Crystal  Symmetry  System  Theory  Mean width of the phonons, as a share of their frequency, at 300 K by the Boltzmann equation in r2SCAN, with one element's mass changed [%]  Share of the lattice thermal conductivity that is tunnelling between modes at 300 K by the Boltzmann equation in r2SCAN, with one element's mass changed [%]  Share of the heat-carrying phonons' scattering that is by four-phonon collisions at 300 K by the Boltzmann equation in r2SCAN, with one element's mass changed [%]  Free path beyond which half of the heat is carried at 300 K by the Boltzmann equation in r2SCAN, with one element's mass changed [nm]
NiPtSe₂Br₂  P3̄m1, trigonal  temperature: 300, mass of: Ni, mass: 193.2  Boltzmann equation in r²SCAN+rVV10, with Ni's mass set to 193.2  0.92  0.51  8.9  88.2
Ac₂Si₂O₇  P2₁/c, monoclinic  temperature: 300, mass of: Si, mass: 72.6  Boltzmann equation in r²SCAN, with Si's mass set to 72.6  1.73  9.17  4.9  38.4
BiSb₇O₁₉  Pc, monoclinic  temperature: 300, mass of: Bi, mass: 27.0  Boltzmann equation in r²SCAN, with Bi's mass set to 27  1.63  11.99  11.5  29.7